First-principles data

r2SCAN run on V2FeB2 in No. 127 finished: largest site-resolved magnetic moment = 2.12 Bohr magnetons, net magnetization = 0.00 T, magnitude of the spin polarization at the Fermi level = 0.00 %, E(lowest non-FM order) − E(FM) = -44 meV per magnetic atom
r2SCAN run on V2Mn5Co2Al3 in No. 71 finished: largest site-resolved magnetic moment = 3.52 Bohr magnetons, net magnetization = 0.13 T, magnitude of the spin polarization at the Fermi level = 54 %
r2SCAN run on CuNi6O12 in C2/m (remark: the magnetic order is undecided) finished: largest site-resolved magnetic moment = 0.36 Bohr magnetons, net magnetization = 0.06 T, magnitude of the spin polarization at the Fermi level = 100 %
r2SCAN run on Ta3Fe3O in No. 227 finished: largest site-resolved magnetic moment = 2.66 Bohr magnetons, net magnetization = 0.90 T, magnitude of the spin polarization at the Fermi level = 29 %, E(lowest non-FM order) − E(FM) = 117 meV per magnetic atom